First-principles data

Within r²SCAN, C on the O site neighboring Ca on the Hf site (CO–CaHf) in baddeleyite-type hafnium oxide (most favourable atomic arrangement for each defect charge) (remark: the supercell may bias an open shell's anisotropy; not checked against measurements) is found to have a lowest eigenvalue of the elastic dipole tensor in charge state -1, with the Fermi level at the VBM (positive for lattice expansion) of 6.8 eV, an elastic dipole P_mid (intermediate eigenvalue, positive for outward expansion of the crystal), charge -1, EF = VBM of 14.9 eV and a highest elastic dipole principal value for the defect with charge -1, Fermi level at the top of the valence band (expansion positive) of 23.3 eV.

Within DD-r²SCAN, F on the O site neighboring Y on the Hf site (FO–YHf) in zircon-type hafnium silicate (most favourable atomic arrangement for each defect charge) (remark: the supercell may bias an open shell's anisotropy; not checked against measurements) is found to have a lowest eigenvalue of the elastic dipole tensor in charge state +1, with the Fermi level at the VBM (positive for lattice expansion) of 11.1 eV, an elastic dipole P_mid (intermediate eigenvalue, positive for outward expansion of the crystal), charge +1, EF = VBM of 14.5 eV and a highest elastic dipole principal value for the defect with charge +1, Fermi level at the top of the valence band (expansion positive) of 20.8 eV.

Within HSE, Ti on Si's site next to interstitial N in 4H-SiC (P63mc) (in its lowest form at each charge) (remark: the spin is unsure; not checked against measurements) is found to have a lowest eigenvalue of the elastic dipole tensor in charge state +1, with the Fermi level at the VBM (positive for lattice expansion) of 13.5 eV, an elastic dipole P_mid (intermediate eigenvalue, positive for outward expansion of the crystal), charge +1, EF = VBM of 15.8 eV and a highest elastic dipole principal value for the defect with charge +1, Fermi level at the top of the valence band (expansion positive) of 30.0 eV.

Ca on the Ga site neighboring Zn on the Ga site (CaGa–ZnGa) in wurtzite gallium nitride (P63mc) (most favourable atomic arrangement for each defect charge) was studied in HSE (remark: the pair may not be bound; not checked against measurements), where its lowest eigenvalue of the elastic dipole tensor in charge state -2, with the Fermi level at the VBM (positive for lattice expansion) equals 15.9 eV, its elastic dipole P_mid (intermediate eigenvalue, positive for outward expansion of the crystal), charge -2, EF = VBM equals 16.7 eV and its highest elastic dipole principal value for the defect with charge -2, Fermi level at the top of the valence band (expansion positive) equals 18.3 eV.